First-principles data

MoC, (11-20)-oriented slab, about 7 Å thick | PBE | density of states within about 0.2 eV of the Fermi energy: 0.446 states/eV per atom
beta-ZrSi (Cmcm), (010) face, 14.9 Å film | PBEsol | density of states within about 0.2 eV of the Fermi energy: 0.683 states/eV per atom
TiGa3, (100)-oriented slab, about 8 Å thick | LDA | density of states within about 0.2 eV of the Fermi energy: 0.743 states/eV per atom
ZrTaC2 (R-3m), (11-20) face, 4.8 Å film | PBE | density of states within about 0.2 eV of the Fermi energy: 0.480 states/eV per atom
ZrTiGe2 (Amm2), (010) surface, 5.8 Å film | PBEsol | density of states within about 0.2 eV of the Fermi energy: 0.899 states/eV per atom
VSn2SSe5 (Cm), ultrathin sheet, 1 layer | LDA | density of states within about 0.2 eV of the Fermi energy: 0.303 states/eV per atom
CoNiAl2, (110) film, about 10 Å thick, with Mn for the outermost Al | r2SCAN | density of states within about 0.2 eV of the Fermi energy: 0.520 states/eV per atom | spin polarization ratio near the Fermi energy: -15.61 % | largest atomic spin magnetic moment: 3.759 μ_B
FeCo, (110) film, about 8 Å thick | PBE | density of states within about 0.2 eV of the Fermi energy: 0.687 states/eV per atom | spin polarization ratio near the Fermi energy: -55.98 % | largest atomic spin magnetic moment: 2.837 μ_B
TaC, (11-20)-oriented slab, about 8 Å thick | PBE (remark: doubtful) | density of states within about 0.2 eV of the Fermi energy: 0.367 states/eV per atom
Mo, (311) face, 5.7 Å film | PBEsol | density of states within about 0.2 eV of the Fermi energy: 1.001 states/eV per atom
ordered Sn0.5Ge1.5Pb (I-4m2), (100) face, 9.0 Å film | LDA (remark: doubtful) | density of states within about 0.2 eV of the Fermi energy: 0.164 states/eV per atom
PdAu (Pm-3m), (110) surface, 11.4 Å film | LDA (remark: doubtful) | density of states within about 0.2 eV of the Fermi energy: 0.731 states/eV per atom
LaAu (Cmcm), (010) face, 17.0 Å film | vdW-DF | density of states within about 0.2 eV of the Fermi energy: 1.034 states/eV per atom
HfSnSe4 (C2/m), ultrathin sheet, 2 layers | PBE+D3(BJ) | density of states within about 0.2 eV of the Fermi energy: 0.224 states/eV per atom
MoReS4 (C2/m), ultrathin sheet, 2 layers | r²SCAN+D3(BJ)-ATM | density of states within about 0.2 eV of the Fermi energy: 0.431 states/eV per atom
MnFe3 (P-6m2), (11-20) face, 7.3 Å film | PBEsol (remark: doubtful) | density of states within about 0.2 eV of the Fermi energy: 1.970 states/eV per atom